Calculated properties

a bilayer of HfSSe (S-Hf-Se from the bottom) on HfSSe (Se-Hf-S from the bottom) in AcB BaC stacking, sites lettered from the bottom, anions in capitals by DFT (LDA) (remark: not checked against measurements) => energy relative to AcB CbA stacking 31.19 meV per unit cell, vertical distance between the nearest atomic planes of adjacent layers 3.372 Å